DFT results

formula, symmetry, case, method, remark, result
IrSi, "Pnma, orthorhombic", "MnP-type structure, axes b < a < c, in shear on (100) along [010], other stresses relaxed", r²SCAN, this method missed its lab check, theoretical shear strength at the first true-stress peak 8.49 GPa; τ_ideal/G 0.082
β-Si₃N₄(0001) slab capped with 6.0 NH₂/nm² and 6.0 NH/nm², -, "etch step (*N)2(*NH)SiF + HF(g) + MeOH(g) → (*N)2SiF2···*NH2 + CH3OH(g) (HF adding across the Si-N back bond (to *NH), with MeOH as the proton's relay), 1.50 nm² cell", transition-state theory on rev-vdW-DF2//r2SCAN+rVV10, r2SCAN+rVV10 missed its lab check on barriers; a higher saddle may lie on the way; the products lie above the transition state, log base 10 of the per-second reaction rate constant of the adsorbed species at 25 °C -8.2; log base 10 of the per-second reaction rate constant of the adsorbed species at 250 °C 0.4; log base 10 of the per-second reaction rate constant of the adsorbed species at 600 °C 5.0
O vacancy holding one H in amorphous In-Mg oxide (In:Mg = 5:1), -, "charge -1, with H bonded to In at 1.92 Å, In at 1.98 Å, and 2.42 Å from the nearest O", r²SCAN, a learned potential made the glass; this method's wavenumbers just missed their lab check, highest H vibrational frequency in the harmonic approximation 1306 1/cm; Bader charge of H -0.47 e
alpha-quartz SiO₂, "P3₂21, trigonal", "fluorine–sulfur complex (Fᵢ–S_O), charge +1, C1 symmetry, atom: the defect's F, with 1 S, 7 O and 4 Si as neighbours", HSE06 at r2SCAN's lattice, -, Einstein frequency along the stiffest axis (all other atoms fixed) 687 1/cm
Co(Me-amd)2 adsorbed on Co/Si-terminated CoSi(100) precovered with 3.8 I per nm², -, "1.56 nm² cell, Me-amd: N,N'-dimethylacetamidinate", r2SCAN+rVV10//rev-vdW-DF2, "the same calculation in rev-vdW-DF2 missed its lab check on clean surfaces; the energy of spin polarization is rev-vdW-DF2's; the search may have missed a lower arrangement of the layer; the slab's lower magnetic state isn't used; may be bound too weakly, as this method favours another spin", adsorbate binding energy (negative = attractive) -4.82 eV; change in adsorption energy relative to the clean surface (positive = weaker binding) 0.16 eV
theta-Al₂O₃, -, "aluminum-site hafnium (Hf_Al), on the Al site with 6 O neighbours at a mean 1.93 Å, net spin 0 μB at charge +1 and 1 μB at charge 0", DD-r2SCAN, -, ΔQ in the one-dimensional configuration coordinate diagram (+1/0) 2.78 amu^½ Å; maximum displacement of any atom between the q = +1 and q = 0 geometries 0.18 Å
amorphous In-Ga-Zn oxide (In:Ga:Zn = 1:3:6), -, "O atom (neighbours Ga at 1.94 Å (which has 4 O), Zn at 2.00 Å (5 O), Zn at 2.03 Å (4 O), In at 2.17 Å (5 O); 2.52 Å from the defect) at an O vacancy (charge +2; the missing O was bonded to 1 In, 1 Ga and 2 Zn; nearest metals Ga at 2.2 Å, Zn at 2.2 Å, Zn at 2.3 Å, In at 2.5 Å and Zn at 2.9 Å)", r²SCAN, such values missed their lab check; a learned potential made the glass, ¹⁷O quadrupole coupling constant (C_Q) 3.35 MHz; EFG asymmetry parameter η 0.45
a-Ga₂O₃, -, "O atom (bonded to 3 Ga; 1.96 Å from the defect) at an O vacancy holding one H (charge +1; as H on metal; the missing O was bonded to 3 Ga; nearest metals Ga at 1.7 Å, Ga at 2.1 Å, Ga at 2.3 Å, Ga at 3.3 Å and Ga at 3.3 Å)", r²SCAN, "not checked against measurements; a learned potential made the glass; without the cell's charged background, about 0.2 eV higher per unit of positive charge; with the core hole its sign may differ", "initial-state oxygen 1s core-electron binding energy minus its mean value in the film without defects -0.24 eV; initial-state contribution to the O 1s binding energy shift, referenced to the same atom with no defect present -0.01 eV"